Computed values

| Formula | Case | Functional | Remark | Lattice constant a [Å] | Lattice constant b [Å] | Lattice constant c [Å] | Volume per formula unit [Å³] | Mean bond angle at the anions that join octahedra [degrees] | Largest deviation of a cell angle from 90° [degrees] |
|---|---|---|---|---|---|---|---|---|---|
| (111)-oriented CaTiO3/CaHfO3 perovskite superlattice | alternating 2 and 2 cation layers, stress-free, SG Pc (No. 7), pseudocubic a ≤ b ≤ c | r2SCAN+rVV10 | not checked against measurements | 3.887 | 3.900 | 3.900 | 59.11 | 149.8 | 1.5 |